DFT results

We ran LDA on BaPb2Te3 (P-3m1) and found that its CBM effective mass is 0.17 mₑ.
We ran r²SCAN on wurtzite-kesterite Cu2ZnSiS4 and found that its CBM effective mass is 0.24 mₑ.
We ran GGA-PBEsol on Be8CoIrAl2 (P-4m2) (uniaxial [100] strain of +1%, laterally clamped) (remark: doubtful) and found that its CBM effective mass is 0.38 mₑ.
We ran GGA-PBEsol on Ba2Mg2Sb3 (C2/m) (remark: doubtful: the gap is so narrow that the bands may be inverted) and found that its CBM effective mass is 0.37 mₑ.
When CuNCO (Cm) (uniaxial [010] strain of +1.2%) is calculated with r²SCAN+rVV10, the CBM effective mass is 1.33 mₑ.
We ran rVV10 on C6H9N3S2 (P2_1) (pressure: 1 GPa) and found that its CBM effective mass is 1.95 mₑ.
We ran rev-vdW-DF2 on Na2InNiF8 (P2/m) (remark: doubtful) and found that its CBM effective mass is 5.46 mₑ.
We ran HSE on PbMgYTaO6 (F-43m) and found that its CBM effective mass is 0.77 mₑ.
We ran WC on TiMnPtAl (F-43m) (remark: doubtful: the gap is so narrow that the bands may be inverted) and found that its CBM effective mass is 0.76 mₑ.
When ordered HfSn0.5Ge0.5O4 (Cmmm) (at the lattice parameters of Hf2TiGeO8) is calculated with r²SCAN, the CBM effective mass is 0.39 mₑ.
We ran LDA on CdZnGeSe4 (I-4) (-4.5% (001) biaxial strain) and found that its CBM effective mass is 0.10 mₑ.
When AlB2N3 (P6_3/m) is calculated with rVV10, the CBM effective mass is 0.43 mₑ.